According to r2SCAN+rVV10 on r2SCAN geometries, an extra Al atom in amorphous GeS2 (charge +3, Fermi level at mid-gap, mean over cells' lowest sites) (remark: not checked against measurements; a learned potential made the glass; charge or spin leaves the guest in some cells; the guest binds to a flaw of the glass in some cells) has an insertion energy relative to bulk Al of 0.53 eV and an E_sol vs. isolated Al atom of -3.21 eV.
At the r²SCAN level, In substituting for Al in RhAl [Pm-3m] (rich limits set by the pure elements or spontaneous vacancies, ignoring other compounds) (remark: not checked against measurements) shows a heat of solution of bulk indium at the Rh-rich limit of -0.19 eV and a heat of solution of bulk indium at the Al-rich limit of 1.59 eV.
At the RPBE on r2SCAN geometries level, vanadium substituting for Si in Ni3Si [Pm-3m] (rich limits set by the pure elements or spontaneous vacancies, ignoring other compounds) (remark: not checked against measurements) shows a heat of solution of bulk vanadium at the Ni-rich limit of -0.81 eV and a heat of solution of bulk vanadium at the Si-rich limit of 0.89 eV.
At the PBEsol on r2SCAN geometries level, an Co atom dissolved interstitially in amorphous GeO2 (charge +1, Fermi level at mid-gap, mean over cells' lowest sites) (remark: not checked against measurements; a learned potential made the glass) shows an insertion energy relative to bulk Co of 1.38 eV and an E_sol vs. isolated Co atom of -4.44 eV.